Calculated properties

Compound & Symmetry & System & Theory & Result \\
\hline
Sn₂Ga₂O₇ & P2₁/c, monoclinic & - & HSE06 & theoretical direct gap Eg^dir 3.39 eV \\
Ag2InBO4 & I-4 & (110) surface & r²SCAN & surface energy γ 0.9 J/m² \\
L21 AlTaNi₂ & - & (111) face, non-spin-polarized & r²SCAN & electron work function 4.6 eV \\
Ga3AlP4 & I-42m & interstitial S & the study of a defect (r2SCAN, against HSE06's band edges) & energy of formation of the defect with the Fermi energy at the gap centre, in the growth limit that favours it 3.27 eV; midgap interstitial formation energy E_form relative to the elemental phase 2.19 eV \\
indium(II) oxide & I4/mmm, tetragonal & - & a search for hops corrected in HSE06 (with a learned potential, which alone relaxed some or all structures) & copper interstitial migration energy along the most favorable pathway (HSE06) 0.282 eV \\
InSe₂ & C2/m, monoclinic & - & r2SCAN+rVV10 & exfoliation energy per unit area 17.8 meV/Å²; exfoliation energy without dispersion correction 3.6 meV/Å² \\
Ge₃₈Sb₇NI₈ & R3, rhombohedral & - & HSEsol & magnetic moment per atom 0.0 μ_B/atom \\
RuLaCa₂O₆ & Pc, monoclinic & - & r²SCAN & mass per unit volume 5.22 g/cm3; E_compound − E_competing phases -18 meV/atom; cohesive energy of the solid 5.86 eV atom⁻¹ \\